Calculated properties

Task: estimate the r²SCAN+rVV10 result for intermetallic Mn₃Fe (Immm).
Answer: noncollinear stabilization energy relative to the most stable collinear configuration 13.5 meV per magnetic atom, noncollinear stabilization energy with the crystal structure held fixed 7.0 meV per magnetic atom, stabilisation energy of non-coplanar magnetic order with respect to the lowest-energy planar or collinear order 0.0 meV per magnetic atom, energy gain ΔE of the lowest spin order identified, collinear or noncollinear, vs. the candidate's own order 13.5 meV per magnetic atom, ∠(Si, Sj) for the closest spins that are neither parallel nor antiparallel 96 degrees and resultant moment per magnetic site with spin orientations relaxed 0.00 μ_B